Simulation summary

ZrSn3S7Te (P3m1), neutral Te-on-Sn antisite (Te_Sn) (site 3 of 3), 36-atom supercell, elemental reference states | SevenNet-0 (machine-learned potential) (remark: doubtful: it includes the strain energy of another functional's geometry) | defect formation energy: 1.64 eV
(100)-oriented Ba2CrO3F surface (P4/nmm), 9.8 Å thick film | WC | electron affinity: 1.26 eV